Computed values

Formula & Symmetry & Case & Theory & Result \\
\hline
monoclinic ZrO2 & P21/c & Cl on O's site next to Mg on Zr's site & r2SCAN & (-/2-) charge transition level above the VBM 4.35 eV \\
α-Zn$_{3}$V$_{2}$O$_{8}$ & - & neutral Zn vacancy (Vac$_{Zn}$), 4a site (0, 0, 0), Zn-rich conditions & r2SCAN & unrelaxed defect formation energy 7.19 eV; change in total magnetic moment 0.0 μB \\
tetragonal Ba$_{2}$SrIn$_{2}$O$_{6}$ & I4/mmm & (001) facet, outermost layer O, subsurface Ba, from the bulk band edges & r2SCAN & E$_{vac}$ − E$_{CBM}$ 2.72 eV \\
monoclinic Ti$_{2}$VCl$_{6}$ & C2/m & - & HSE06 & computed band gap of the monolayer 2.71 eV \\